Calculated properties

According to MACE-MPA-0 (machine-learned potential), LiK$_{2}$BP$_{2}$ (#12) has a formation energy of -0.46 eV per atom.